crystal & case & functional & remark & result \\
\hline
perovskite SrZrO3 with 1 Mg for Zr and 2 Nb for Zr in 8 formula units & lowest arrangement found, stress-free, space group P-1, pseudocubic axes a ≤ b ≤ c & PBEsol on r2SCAN+rVV10 geometries & not checked against measurements & mean Born effective charge of Sr along a 2.53 e; mean Born effective charge of Sr along b 2.50 e; mean Born effective charge of Sr along c 2.54 e; mean Born effective charge of Mg along a 2.42 e; mean Born effective charge of Mg along b 2.72 e; mean Born effective charge of Mg along c 2.72 e \\
rutile germania & substitutional Ag impurity at the Ge site, charge -1, spin 1, about D2h symmetry, nucleus: O with 2 Ge at 1.82 to 1.84 Å and 1 Ag at 2.06 Å, 2.06 Å from the atom with the most spin, mean of 4 alike & HSE & - & isotropic ¹⁷O hyperfine coupling a -41.6 MHz; axial ¹⁷O hyperfine coupling b (A∥ = a + 2b) -15.2 MHz; quadrupole coupling eQVzz/h of ¹⁷O 8.23 MHz; field-gradient asymmetry η 0.43; net spin on the atom (in its Voronoi cell) 0.169 electrons; net s spin on the atom (in its PAW sphere) 0.011 electrons \\
surface reaction BH3_ads → BH2_ads + H_ads on Mo(321) with 16.2 × 10¹⁴ cm⁻² of preadsorbed B & surface cell area 1.11 nm² & harmonic transition-state theory on r2SCAN+rVV10//rev-vdW-DF2 & the same calculation in rev-vdW-DF2 missed its lab check on clean surfaces' barriers; the barrier may be too high, as the path starts above the reactants' lowest state; the surface itself rearranges; the layer rearranges into a higher form than its reference, and a lower one may exist; the search may have missed a lower arrangement of the layer & log10 of the forward rate constant in s⁻¹ (200 °C) 6.7; log10 of the forward rate constant in s⁻¹ (300 °C) 7.9; log10 of the forward rate constant in s⁻¹ (400 °C) 8.7; log10 of the backward rate constant in s⁻¹ (300 °C, per site at unit coverages) 5.5; log10 of the reaction probability per collision from the gas (300 °C) 0.0 \\
pristine Ta(110) & ordered monolayer of the alkyne C20H38 (R-C≡CH → RCC* + ½ H2, R = octadecyl), grafting density 3.72 molecules/nm², 2 per simulation cell & r2SCAN+rVV10 on rev-vdW-DF2 geometries & not checked against measurements & reaction energy per molecule (from the uncoated surface and the gas, negative if favourable) -5.81 eV; work function of the uncoated surface 5.01 eV \\